DFT results

Compound, Symmetry, Case, Functional, Substitution energy [eV]
SrCuAs, I41md, "Lu_Sr, 1 of 10 replaced", PBEsol, 0.26